Q: What does DD-PBE0 on HSE06 geometries give for a lithium dopant on an aluminum site paired with a vacant nitrogen site in 2H-AlN (charge 0, spin 1/2, about Cs symmetry, nucleus: Al with 3 N at 1.82 to 1.84 Å, 3.45 Å from the atom with the most spin) (remark: the isotropic part lacks core polarization)?
A: The a_iso(²⁷Al) is 8.41 MHz and the ²⁷Al anisotropic hyperfine constant b (A∥ = a + 2b) is 7.83 MHz.